{"compound": "amorphous InGaZnO4 of low density (4.75 g/cm³)", "system": "Zn atom (bonded to 4 O; 2.40 Å from the defect) at interstitial H (charge -1; as a hydroxyl; nearest metals Zn at 2.4 Å, Zn at 2.4 Å, Zn at 2.5 Å, Zn at 2.5 Å and Ga at 2.6 Å)", "method": "r2SCAN", "remark": "not checked against measurements; a learned potential made the glass; it may ionize in a larger cell; metals trap two of the electrons, and in HSE06 such forms are almost never as stable as charge +1; without the cell's charged background, about 0.2 eV higher per unit of positive charge; with the core hole its sign may differ", "initial-state chemical shift of the Zn 1s binding energy from its mean in the defect-free film [eV]": 0.13, "defect-induced initial-state shift in the Zn 1s binding energy of the same atom [eV]": -0.08}